r²SCAN ΔSCF on r²SCAN+rVV10 geometries run on HfO2(-111) (monoclinic, hydroxylated, 2.3 terminal OH nm⁻² + 2.3 bridging OH nm⁻²), N atom (in C4H12N2Sn; bonded to 2 C and Sn) of the adsorbed product of the step O-H* + O-Sn(NMe2)3* → (O)2Sn(NMe2)2* + HNMe2 (earlier: Sn(NMe2)4 binds at O-H and loses NMe2 as HNMe2), θ = 0.76 nm⁻² (remark: its lab check passed, but had no case like this; the product may have lower forms) finished: core-level N 1s binding energy (from the vacuum level of the adsorbate-free surface, calibrated to one measured line) = 403.55 eV
PBEsol ΔSCF on r²SCAN+rVV10 geometries run on β-Si3N4(0001) slab terminated by 6.0 NH2 and 6.0 NH per square nanometer of surface, N atom (in Cl4H3N2Si2; bonded to H, N and Si; accepting an H bond from N) of the adsorbed product of the step N-Si(SiCl3)Cl2* + N2H4 → N-Si(SiCl3)Cl(NHNH2)* + HCl (earlier: Si2Cl6 binds at N-H and loses Cl as HCl; SiCl3 = trichlorosilyl), θ = 0.67 nm⁻² (remark: its lab check passed, but had no case like this; the product may have lower forms) finished: core-level N 1s binding energy (from the vacuum level of the adsorbate-free surface, calibrated to one measured line) = 403.84 eV, core-level N 1s binding-energy shift (relative to the substrate's own line) = 3.29 eV
PBEsol ΔSCF on r²SCAN+rVV10 geometries run on uncovered (111) face of palladium, N atom (in C2H6N; bonded to 2 C, and to 2 Pd of the surface) of the adsorbed product of the step Ti(NMe2)4 → Ti(NMe2)3* + NMe2*, θ = 0.95 nm⁻² (remark: its lab check passed, but had no case like this; the product may have lower forms) finished: core-level N 1s binding energy (from the Fermi level, calibrated to one measured line) = 398.12 eV